DFT results

[SevenNet-0 (machine-learned potential)] Pt₂NiAl₃ (P4/mmm, no. 123) (remark: doubtful: it relaxed to a cell whose proportions differ from the given one's by over 8%): volume per atom = 13.8 Å3/atom
[r2SCAN] Ru2GeSn (P4/mmm), neutral Ru vacancy, 32-atom cell: average nearest-neighbor outward relaxation at the defect site = -0.031 Å, maximum change in position of a host atom = 0.088 Å
[PET-OMAD-S (machine-learned potential)] CdHg₂Zn₂Se₅ (Imm2, no. 44): volume per atom = 26.0 Å3/atom
[EAM (force field)] (100)-oriented Au₃Cu₇ surface (C2/m, no. 12), film 6.6 angstroms in thickness: surface energy σ = 1.64 J m-2
[r2SCAN] La₂Ag₃CuSn₄ (P4̄m2, no. 115): density of states within about 0.4 eV of the Fermi energy = 0.357 states/eV per atom
[r2SCAN] WMoSSe₃ (Pmc2₁, no. 26), 2D sheet, 3-layer-thick film (remark: doubtful): electron affinity = 4.54 eV
[r2SCAN] Sc₄AuGa₃ (P4/mmm, no. 123), Pt incorporated on the Au sublattice, 1 out of 4: density of states within about 0.4 eV of the Fermi energy = 0.577 states/eV per atom
[HSE06] Mg5LaY2 (I4/mmm), (100) surface, 7.9 Å film: E_vac − E_F = 3.52 eV
[vdW-DF-C09] HfZr₃CN₃ (Pm3̄m, no. 221), neutral vacancy on the N sublattice, 32-atom simulation cell: density of states within about 0.4 eV of the Fermi energy = 0.311 states/eV per atom
[optB86b-vdW] Cu2ZnSiS2Se2 (Fmm2), Ga substituting for Si, 1 in 4: calculated largest energy gap near the Fermi level = 0.793 eV, calculated E_gap (HOMO-LUMO) = 0.000 eV
[r2SCAN] CaMg₃Al₈ (P3m1, no. 156): lattice parameter a = 5.492 Å, length of lattice vector c = 8.770 Å
[r2SCAN+SOC] Ta3AsP2 (P-6m2): calculated band gap = 0.00 eV